Calculated properties

We ran a mean-field microkinetic model on r²SCAN+rVV10//rev-vdW-DF2 (worse than guessing on published processes) on two-step thermal ALD of NiSi (Ni(TMEDA)Cl2 pulse, then SiH3CH3 pulse) on Ni/Si-terminated NiSi(010) in the b < a < c axis setting (doses: 10 Pa for 2 s then 100 Pa for 10 s, with 5 s purges, tmeda: tetramethylethylenediamine) (remark: this model missed its lab check; growth from the precursor alone may be false; the model has no sink for the precursor's carbon, so any that stays limits growth; some by-products' volatility is assumed; the precursor may be bound too weakly, as this method favours another spin; saturation is unsure, as dense layers rebuild the surface; no growth of NiSi, with solid C favoured; that may be false, as this functional puts deposition too far uphill) and found that its net Ni growth per cycle (100 °C) is 0.00 atoms/nm², its net Si growth per cycle (100 °C) is 0.015 atoms/nm², its net Ni growth per cycle (200 °C) is 0.023 atoms/nm² and its net Si growth per cycle (200 °C) is 0.046 atoms/nm².
When an ALD cycle of Ni(CH2CHCH2)Cp then N2O depositing Ni thermally on Ni(111) (doses: 10 Pa for 2 s then 100 Pa for 10 s, with 5 s purges) is calculated with a mean-field microkinetic model on optB88-vdW//rev-vdW-DF2 (worse than guessing on published processes) (remark: this model missed its lab check; the model has no sink for the precursor's carbon, so any that stays limits growth; no growth of Ni, with solid C favoured; that may be false, as this functional puts deposition too far uphill), the net Ni growth per cycle (100 °C) is 0.00 atoms/nm² and the net Ni growth per cycle (200 °C) is 0.00 atoms/nm².
We ran a mean-field microkinetic model on r²SCAN+rVV10//rev-vdW-DF2 (worse than guessing on published processes) on thermal ALD of Ni2Si on Ni-terminated δ-Ni2Si(100) (axes b < a < c) from Ni(Me-amd)2, then SiH3N(CH3)2 (doses: 10 Pa for 2 s then 100 Pa for 10 s, with 5 s purges, Me-amd: N,N'-dimethylacetamidinate) (remark: this model missed its lab check; growth from the precursor alone may be false; the precursor already loosens a ligand as it lands; the model has no sink for the precursor's carbon, so any that stays limits growth; saturation is unsure, as dense layers rebuild the surface; unlimited, CVD-like growth from an endless supply of gas, off the film's composition) and found that its net Ni growth per cycle (100 °C) is 50 atoms/nm², its net Si growth per cycle (100 °C) is 100 atoms/nm², its net Ni growth per cycle (200 °C) is 15000 atoms/nm² and its net Si growth per cycle (200 °C) is 31000 atoms/nm².